r²SCAN gives Sc4SnC2Bi [P-6m2] a nearest-neighbour bond length d(Sc–C) of 2.28 Å, a nearest-neighbour bond length d(Sc–Sn) of 3.14 Å and a nearest-neighbour bond length d(Sc–Bi) of 3.20 Å.

r²SCAN predicts that SrCaPd₄In₂ [P6̄m2] (remark: metallic, and in good metals electrons carry most of the heat) has a bulk/shear modulus ratio of 1.95, a longitudinal elastic wave velocity (v_l) of 3.56 km s⁻¹, a v_t of 1.96 km s⁻¹, a Debye-averaged speed of sound of 2.19 km s⁻¹, a Debye temperature θ_D of 232 K and a κ_L,min of 0.53 W/(m K).

r2SCAN+rVV10 predicts that RbPdPSe₄ [I4/mcm] has a theoretical minimum direct energy gap of 1.54 eV.

r²SCAN gives Y₃AuGe₃ [C2/m] an interband ε_2 averaged over 800–2500 nm of 33.

HSE predicts that Li₂Ac₃OsO₉ [P3̄m1] has a theoretical band gap E_g of 0.31 eV.

r2SCAN+U gives MgNiW₂O₈ [P1] a rigidity modulus of 65.8 GPa, a Young's modulus of 169 GPa, a Poisson ratio of 0.28, a density of 7.08 g/cc, a bulk modulus of elasticity of 126 GPa and a universal anisotropic index of 0.28.

r²SCAN predicts that Fr₃BiF₆ [P2₁/c] has an atomic volume of 26.1 A^3/atom.

r²SCAN gives Hf₂TiNiRh₂Al₃ [Amm2] a plasma energy of 2.09 eV, an rms Fermi velocity ⟨v_F²⟩^(1/2) of 2.67 ×10⁵ m/s, a figure of merit ρ_0λ of 33.8 ×10⁻¹⁶ Ω m², a minimum plasma energy ħω_p of 1.18 eV, a maximum Drude plasma frequency of 3.11 eV and a resistivity scaling figure of merit ρλ for the best axis of 17.6 ×10⁻¹⁶ Ω m².

r²SCAN predicts that HfZr₂As₂ [P4/mbm] has a 5d orbital population per Hf atom (occupied states) of 3.1, an occupied Hf 5d band centre relative to E_F of -2.32 eV, a 4d orbital population per Zr atom (occupied states) of 3.2, an occupied Zr 4d band centre relative to E_F of -2.72 eV, a 4s orbital population per As atom (occupied states) of 1.5 and an occupied As 4s band centre relative to E_F of -12.31 eV.

r²SCAN gives Y₄Pt₃Cu [Pm] a 4d orbital population per Y atom (occupied states) of 2.0, an occupied Y 4d band centre relative to E_F of -2.52 eV, a 5d orbital population per Pt atom (occupied states) of 9.0, an occupied Pt 5d band centre relative to E_F of -3.52 eV, a 3d orbital population per Cu atom (occupied states) of 9.7 and an occupied Cu 3d band centre relative to E_F of -3.15 eV.

r2SCAN+rVV10 gives C₁₈H₃₂N₈O₂ [P1̄] a mean Bader charge on carbon atoms of 0.27 e, a mean Bader charge on hydrogen atoms of 0.09 e, a mean Bader charge on oxygen atoms of -1.17 e and a mean Bader charge on nitrogen atoms of -0.69 e.

r2SCAN+U shifted to the HSE06 gap gives MnB₂O₄ [C2/c] a long-wavelength refractive index of 1.75, an electronic part of the relative permittivity (ε_el) of 3.06, a refractive index at a wavelength of 589 nm of 1.77, a long-wavelength refractive-index anisotropy of 0.025, a Δn at 589 nm of 0.027 and an Abbe number V_d of 73.

r²SCAN gives Ca2Fe2Co3C4 [Fmmm] a mean Bader charge on calcium atoms of 1.33 e, a mean Bader charge on iron atoms of 0.57 e, a mean Bader charge on cobalt atoms of 0.30 e and a mean Bader charge on carbon atoms of -1.17 e.

r²SCAN predicts that CrMn₄Co₁₀Si₅ [R3̄m] has a partial DOS of Cr 3d states at E_F per eV and Cr atom of 0.82, a partial DOS of Mn 3d states at E_F per eV and Mn atom of 0.30, a partial DOS of Co 3d states at E_F per eV and Co atom of 0.21 and a partial DOS of Si 3p states at E_F per eV and Si atom of 0.14.

r²SCAN gives the 99Ru Mössbauer spectrum of Sc3Ru3GeP2 [P-62m] a δ(Ru) relative to metallic Ru of -0.40 mm/s, a nuclear quadrupole coupling constant of ruthenium of 0.30 mm/s, a principal EFG component V_zz at the Ru site of 3.83 ×10²¹ V/m² and an EFG asymmetry parameter η at the Ru site of 0.51.

r²SCAN predicts that LaYPd₄Ga₂ [Pmc2₁] has a ΔH_f of -0.90 eV/atom.